Simulation summary

Formula  Symmetry  Functional  Remark  Energy relative to the I41md phase [meV/atom]
NbP  Fm-3m, no. 225  revPBE  doubtful: it includes the strain energy of another functional's geometry  393.1